First-principles data

r2SCANh predicts that chalcopyrite-type zinc germanium diphosphide has a C33 of 139 GPa, a C44 of 72.5 GPa and a C66 of 71.0 GPa.